DFT results

Crystal  Case  Method  CBM depth below vacuum [eV]
chalcopyrite SnZnN<sub>2</sub>  (110) surface plane, SnZnN2-terminated, with SnZnN2 beneath, from the bulk band edges  HSE06  4.91